Computed values

Pt4Rh2Sb in C2/m | r2SCAN | plasma energy ħω_p 3.33 eV | square root of the mean-square Fermi velocity 2.51 ×10⁵ m/s | ρλ 12.6 ×10⁻¹⁶ Ω m² | smallest intraband plasma frequency 2.46 eV | largest principal value of ωp 3.82 eV | product of bulk resistivity and mean free path (ρ0λ) along the optimal axis 10.2 ×10⁻¹⁶ Ω m²
Au7Pd4Y in P-1 | r2SCAN | plasma energy ħω_p 4.59 eV | square root of the mean-square Fermi velocity 6.54 ×10⁵ m/s | ρλ 16.4 ×10⁻¹⁶ Ω m² | smallest intraband plasma frequency 4.35 eV | largest principal value of ωp 4.99 eV | product of bulk resistivity and mean free path (ρ0λ) along the optimal axis 14.1 ×10⁻¹⁶ Ω m²
CeSi2 in I41/amd | r2SCAN | plasma energy ħω_p 4.40 eV | square root of the mean-square Fermi velocity 4.71 ×10⁵ m/s | ρλ 13.2 ×10⁻¹⁶ Ω m² | smallest intraband plasma frequency 4.31 eV | largest principal value of ωp 4.57 eV | product of bulk resistivity and mean free path (ρ0λ) along the optimal axis 12.4 ×10⁻¹⁶ Ω m²
Ga5Ir6Sc in Immm | r2SCAN | plasma energy ħω_p 3.32 eV | square root of the mean-square Fermi velocity 4.73 ×10⁵ m/s | ρλ 24.5 ×10⁻¹⁶ Ω m² | smallest intraband plasma frequency 3.05 eV | largest principal value of ωp 3.49 eV | product of bulk resistivity and mean free path (ρ0λ) along the optimal axis 19.2 ×10⁻¹⁶ Ω m²
FeMnTi4 in P4/mmm | r2SCAN | plasma energy ħω_p 3.20 eV | square root of the mean-square Fermi velocity 3.64 ×10⁵ m/s | ρλ 18.4 ×10⁻¹⁶ Ω m² | smallest intraband plasma frequency 2.34 eV | largest principal value of ωp 3.55 eV | product of bulk resistivity and mean free path (ρ0λ) along the optimal axis 14.9 ×10⁻¹⁶ Ω m²
Sn3Ru2Sr in Cmcm | r2SCAN | plasma energy ħω_p 3.55 eV | square root of the mean-square Fermi velocity 4.37 ×10⁵ m/s | ρλ 18.6 ×10⁻¹⁶ Ω m² | smallest intraband plasma frequency 3.19 eV | largest principal value of ωp 3.99 eV | product of bulk resistivity and mean free path (ρ0λ) along the optimal axis 15.2 ×10⁻¹⁶ Ω m²
Au3CrTi4 in P4/mmm | r2SCAN | plasma energy ħω_p 3.86 eV | square root of the mean-square Fermi velocity 3.79 ×10⁵ m/s | ρλ 13.5 ×10⁻¹⁶ Ω m² | smallest intraband plasma frequency 1.56 eV | largest principal value of ωp 4.60 eV | product of bulk resistivity and mean free path (ρ0λ) along the optimal axis 9.62 ×10⁻¹⁶ Ω m²
Pt2RhTe6 in C2/m | r²SCAN+rVV10 | plasma energy ħω_p 2.41 eV | square root of the mean-square Fermi velocity 4.00 ×10⁵ m/s | ρλ 38.8 ×10⁻¹⁶ Ω m² | smallest intraband plasma frequency 2.02 eV | largest principal value of ωp 2.85 eV | product of bulk resistivity and mean free path (ρ0λ) along the optimal axis 30.7 ×10⁻¹⁶ Ω m²